Calculated properties

Crystal & Symmetry & Method & Result \\
\hline
orthorhombic La$_{2}$MgGa & Cmcm & r²SCAN & number of electrons in occupied 4p states per Ga atom 2.4; mean energy of the filled gallium 4p states measured from the Fermi level -1.55 eV \\
tetragonal Hf$_{4}$MoGe$_{3}$ & I4/mcm & r²SCAN & number of electrons in occupied 4p states per Ge atom 3.0; mean energy of the filled germanium 4p states measured from the Fermi level -3.54 eV \\
trigonal Ba$_{6}$N$_{3}$H$_{2}$Cl & P$\bar{3}$m1 & r²SCAN+rVV10 & number of electrons in occupied 3p states per Cl atom 5.7; VBM-referenced center of mass of the occupied Cl 3p partial DOS -4.65 eV \\
LaAgTeS & R-3m & r²SCAN+rVV10 & number of electrons in occupied 4d states per Ag atom 9.9; VBM-referenced center of mass of the occupied Ag 4d partial DOS -3.72 eV; number of electrons in occupied 5d states per La atom 1.8; number of electrons in occupied 4f states per La atom 0.2; VBM-referenced center of mass of the occupied La 4f partial DOS -1.71 eV; number of electrons in occupied 5s states per Te atom 1.8 \\